PtSiGe (Imma) | TM (remark: doubtful: it includes the strain energy of another functional's geometry) | total energy with respect to the P4/nmm-ordered phase: 14.34 meV/atom